Simulation summary

SiO$_2$ film on the GaN(1$\bar{1}$00) substrate, O atom (bonded to 1 Si at 1.60 Å and 1 Ga at 1.83 Å with an angle of 126°; 5.1 Å from the defect's centre; 0.9 Å into the amorphous SiO2 from the interface) at an N vacancy (charge -1; 3.4 Å into the GaN from the interface) in a stack by PBEsol ΔSCF on HSE06 geometries (remark: atoms' shifts narrowly missed their lab check; one small model of the interface) => XPS binding-energy shift of O 1s from the same atom's defect-free value -0.45 eV, initial-state term of ΔE$_B$(O 1s) relative to the same atom in the defect-free model -0.44 eV, final-state relaxation contribution to the O 1s BE shift vs. the same atom with no defect -0.01 eV
amorphous ternary oxide containing indium and gallium in a mole ratio of 1 to 5, Ga atom (bonded to 5 O; 2.50 Å from the defect) at interstitial H (charge +1; as a hydroxyl; nearest metals Ga at 2.5 Å, Ga at 2.6 Å, In at 2.7 Å, Ga at 3.2 Å and Ga at 3.4 Å) by r2SCAN (remark: such values missed their lab check; a learned potential made the glass; includes a lasting rearrangement of the glass) => ⁷¹Ga quadrupole coupling constant (C_Q) 13.1 MHz, electric field gradient asymmetry parameter 0.64
the reaction SiClI* → SiCl* + I* on Si/Ti-terminated Ti5Si3(0001) by r2SCAN+rVV10//rev-vdW-DF2 (remark: the same calculation in rev-vdW-DF2 missed its lab check; run without spin, with rev-vdW-DF2's change with spin added; the program warned about an electronic state; further bonds break past the saddle) => forward activation barrier from the adsorbed reactant 1.12 eV
AlF* → Al* + F* on Rh(100) by r2SCAN+rVV10//rev-vdW-DF2 (remark: this method puts whole depositions too far uphill) => energy change of the surface reaction, each species adsorbed on its own 1.60 eV
polar orthorhombic (Pca21) HfO2 with Ba on 6.25% of the cation sites and compensating vacancies on 3.12% of the O sites, (111) film at +2% biaxial strain, one quasi-random Hf30Ba2O62 cell by r2SCAN+rVV10 (remark: not checked against measurements) => mean static relative permittivity at constant strain 27.4, static dielectric constant perpendicular to the film plane at constant strain 26.9, average high-frequency dielectric constant ε$_∞$ 4.66, clamped static relative permittivity along a (long axis) 21.7, static dielectric tensor component ε$_{22}$ at constant strain 25.9, ε$_c$ at fixed strain (static, polar axis) 34.5
amorphous multicomponent oxide with In, Ga and Zn cations in a mole ratio of 10:1:1, O atom (neighbours In at 2.05 Å (which has 5 O), In at 2.10 Å (5 O), In at 2.11 Å (6 O)), sample 5, generated by quenching, no defect introduced, smeared by 1 eV, energy axis anchored to the peak position measured for ZnO by LAK with a full core hole on r2SCAN geometries (remark: such values missed their lab check; a learned potential made the glass) => oxygen K-edge photoabsorption onset (defined by σ reaching 0.25 Mb) 531.37 eV, O K-edge XAS centroid (528–548 eV) 537.98 eV, photon energy of the 1st of 4 absorption maxima at the oxygen K edge 534.7 eV, E$_{peak}$ (O K-edge XAS, 2nd of 4 peaks) 537.5 eV, energy of the 3rd of 4 absorption maxima at the oxygen K edge 540.2 eV, energy of the 4th of 4 peaks in the oxygen K-edge X-ray absorption spectrum 544.3 eV
HfZrO4 in Pc, C on O's site next to La on Hf's site, polar orthorhombic phase, Hf and Zr in alternate (001) planes, charge +1, on the O site with 2 Hf at 2.12 to 2.24 Å and 2 Zr at 2.15 to 2.26 Å by r2SCAN (remark: such values missed their lab check) => initial-state O 1s core-level shift ΔE$_B$ with respect to the perfect crystal for the atom at 2.4 Å from the defect centre -0.11 eV, oxygen 1s initial-state core-level shift (CLS) in binding energy with respect to the pristine crystal, for the one atom with the lower value among 2 inequivalent types 2.5 Å from the center of the defect 0.19 eV, initial-state O 1s core-level binding energy shift relative to the pristine crystal for an atom 2.5 Å from the defect center (higher value of 2 inequivalent site types at that distance) 1.76 eV, initial-state O 1s core-level shift ΔE$_B$ with respect to the perfect crystal for the atom at 2.6 Å from the defect centre -0.08 eV, oxygen 1s initial-state core-level shift (CLS) in binding energy with respect to the pristine crystal, for the one atom with the lower value among 2 inequivalent types 2.7 Å from the center of the defect 0.41 eV, initial-state O 1s core-level binding energy shift relative to the pristine crystal for an atom 2.7 Å from the defect center (higher value of 2 inequivalent site types at that distance) 1.77 eV
amorphous In-Zn oxide (In:Zn = 1:1), O atom (neighbours Zn at 1.86 Å (which has 3 O), In at 2.06 Å (5 O), In at 2.22 Å (6 O); 3.01 Å from the defect) at an O vacancy with one H 2.7 Å away (charge 0; as H on metal; the missing O was bonded to 2 In and 1 Zn; the metals nearest to the vacant site are In at 1.7 Å, Zn at 2.1 Å, In at 2.2 Å, In at 3.1 Å and Zn at 3.7 Å) by HSE06 on r2SCAN geometries (remark: a learned potential made the glass; this form is never the stable one in HSE06) => s-orbital spin population in the atom's PAW sphere 0.002 electrons, p-orbital spin population in the atom's PAW sphere 0.027 electrons
Ga–P oxidation by Cl$_2$(aq) in GaP modeled as the Ga(OH)$_2$(H$_2$O)-PH$_2$ cluster, microsolvated by 3 additional H2O, c(etchant) = 1 mol/L, oxidation in multiple steps by r2SCAN-D4/SMD//B3LYP-D4 (remark: this method missed its lab check; the change with temperature is unreliable; rough, as its top isn't a saddle; the metal has fewer neighbors than in many solids, so may react far more easily than its film; the metal may hold too few waters; ωB97M-V's barriers on metals are below measured ones) => log10 of the reaction rate per bond in 1/s from the Eyring equation at 80 °C with 1 M etchant 10.7
elemental silicon-I, Zn-Ni pair (Zn$_{Si}$–Ni$_{i}$), charge -1, spin 1/2, about Cs symmetry, nucleus: Si with 4 Si at 2.33 to 2.36 Å, 4.52 Å from the atom with the most spin, mean of 2 alike by HSE06 => N↑ − N↓ in the atom's Voronoi cell 0.023 electrons, s-orbital spin population in the atom's PAW sphere 0.003 electrons, p-orbital spin population in the atom's PAW sphere 0.011 electrons
3C-carborundum in F$\bar{4}$3m, cubic, N in an interstitial position, M$_{tot}$ = 1 μ_B at q = +2, M$_{tot}$ = 0 μ_B at q = +1 by DD-r2SCAN (remark: the spin is unsure; a lower electronic state was found) => mass-weighted lattice relaxation ΔQ between the +2 and +1 charge states 0.93 amu^½ Å, maximum displacement of any atom between the q = +2 and q = +1 geometries 0.09 angstrom
aqueous acid attack by H$_3$O⁺ on cluster-modeled SiO$_2$ (SiF$_3$-OSi(OH)$_3$) with hydrolytic Si-O bond rupture, extra explicit waters: 2, etchant: 1 M, mechanism: associative by ωB97M-V/SMD//B3LYP-D4 (remark: this method missed its lab check; probably too high, as the hydronium must stay beside the bond) => gas-phase electronic contribution to the activation free energy at 25 °C -9.9 kJ/mol, continuum solvation contribution to ΔG‡ at 25 °C 7.0 kJ/mol, contribution of the zero-point energy change to the free energy of activation at 25 °C 12.9 kJ/mol, ΔH‡_thermal (25 °C, excl. ZPE) -6.5 kJ/mol, entropic contribution (−TΔS‡) to the Gibbs free energy of activation at 25 °C 66.9 kJ/mol